DFT results

tetragonal BaSi₃ in I4/mmm was studied in GGA-PBE, where its density equals 4.16 g/cm³, its energy above competing phases equals 98 meV/atom, its cohesive energy equals 4.08 eV/atom and its states at Fermi level equals 0.35 per eV per atom.
Sr2PCl in R-3m was studied in HSE06, where its calculated band gap equals 2.23 eV.
orthorhombic CuF₄ in Fdd2 was studied in r²SCAN, where its largest atomic moment equals 0.55 μB, its magnetisation equals 0.00 T and its lead of parallel spins over the best other order equals -4 meV per magnetic atom.
orthorhombic LiHS in Pmc2₁ was studied in GGA-PBE, where its energy of formation equals -0.78 eV per atom. Experiment gives LiHS (phase not stated) a formation enthalpy of -254.4 kJ/mol.
Within HSE06, tetragonal KSbF₄ in P4/nmm is found to have a calculated least direct gap of 1.45 eV.
Within r2SCAN+rVV10, orthorhombic Ba₄NI₄F in I222 is found to have a net moment of 0.00 μB per atom.
Within GGA-PBEsol, tetragonal Ti₄CoNi₅Sn₄ in I4̄2m is found to have a largest atomic moment of 1.10 μB, a magnetisation of 0.00 T, a size of the spin polarisation at Fermi level of 0.0 % and a lead of parallel spins over the best other order of -26 meV per magnetic atom.
Within HSE06, Na3RuO4 in C2/m is found to have a calculated band gap of 2.68 eV.
monoclinic Ta₂NiTe₃ in C2/m was studied in r2SCAN+rVV10 (remark: the magnetic order is undecided), where its largest atomic moment equals 0.20 μB, its magnetisation equals 0.00 T, its size of the spin polarisation at Fermi level equals 0.0 % and its lead of parallel spins over the best other order equals -3 meV per magnetic atom.
Within derived from the filling of voids (a learned potential's choice of filling), monoclinic Al₂CrV₂O₁₁ in Cm (element: Li) is found to have a capacity on filling it with Li of 69 mAh/g.
Within r2SCAN+rVV10, monoclinic Cs₂La₃YCl₁₄ in P2₁/m is found to have a volume of 30.2 Å³ per atom.
rhombohedral CaSnN₂ in R3̄m was studied in r2SCANh, where its energy of formation equals -0.58 eV per atom.
Within r²SCAN, cubic ScWF₆ in Fm3̄m is found to have an energy of formation of -3.23 eV per atom.
Within GGA-PBE, cubic Zr₄Ge₃As in Pm3̄m is found to have an energy of formation of -0.85 eV per atom.
Within r2SCAN+U+rVV10, orthorhombic MnI₂ in Pna2₁ is found to have a density of 4.37 g/cm³. In the lab, MnI2 (P-3m1) shows a density of 5.01 g/cm³.
tetragonal Ba₂TaMoO₆ in P4/mmm was studied in HSE06, where its energy of formation equals -2.80 eV per atom.